Calculated properties

- ordered In0.5Al0.5S0.5Se0.5 (Pm): HSE06+D3(BJ) enthalpy of formation -0.76 eV per atom
- K2AuH5 (I4mm): PET-OMAD-S (machine-learned potential) enthalpy of formation -0.20 eV per atom
- MgScRh (P-62m): MACE-MPA-0 (machine-learned potential) enthalpy of formation -0.60 eV per atom
- Sr2PtAgN (P4/mmm): DFT-HSE06 enthalpy of formation -0.48 eV per atom
- TiTaCN (P31m): DFT-r2SCAN enthalpy of formation -0.84 eV per atom
- Pb2Si (Imma): MACE-MPA-0 (machine-learned potential) enthalpy of formation 0.28 eV per atom
- CsKBaMnBr6 (P3m1): DFT-PBEsol enthalpy of formation -1.68 eV per atom
- AgAuAl2Se4 (I-4): DFT-HSE06 enthalpy of formation -0.68 eV per atom
- CaRh2C2 (Fddd): r²SCAN+SOC enthalpy of formation -0.03 eV per atom
- Lu2Co2Al (Immm): SevenNet-l3i5 (machine-learned potential) enthalpy of formation -0.48 eV per atom
- Pb3Ge2S3Se2 (R3m): OFR2 enthalpy of formation -0.45 eV per atom
- SrZnOTe (Cmc21): MS2 (remark: doubtful: it includes the strain energy of another functional's geometry) enthalpy of formation -1.64 eV per atom
- BaAlAu2Zn (I-4m2): DFT (LDA) enthalpy of formation -0.55 eV per atom
- ordered CoGeS0.5Te1.5 (R3m): DFT (LDA) (remark: doubtful: it includes the strain energy of another functional's geometry) enthalpy of formation -0.04 eV per atom
- Li3Ga (Fm-3m): DFT-r2SCAN enthalpy of formation -0.22 eV per atom
- Sc2Au2CuZnAl2 (P-4m2): DFT (LDA) (remark: doubtful: it includes the strain energy of another functional's geometry) enthalpy of formation -0.60 eV per atom
- Rb2AsPSe6 (Imm2): DFT-PBEsol enthalpy of formation -0.44 eV per atom
- ZrSnS3Te (P3m1): rVV10 enthalpy of formation -0.93 eV per atom
- Mg2HgCd3S3Te3 (P31m): SevenNet-l3i5 (machine-learned potential) enthalpy of formation -0.63 eV per atom
- ZnGa4As4S (R3m): GAM enthalpy of formation -0.36 eV per atom
- Zr3S3Se2Te (Cm): r²SCAN+D3(BJ)-ATM enthalpy of formation -1.63 eV per atom
- Cs2SrMg2S4 (C2/m): DFT-PBEsol enthalpy of formation -1.56 eV per atom
- SrCaLaTaO6 (Cm): WC (remark: doubtful: it includes the strain energy of another functional's geometry) enthalpy of formation -3.13 eV per atom
- Bi2As3P3S12 (Pm): r²SCAN+D3(BJ) enthalpy of formation -0.20 eV per atom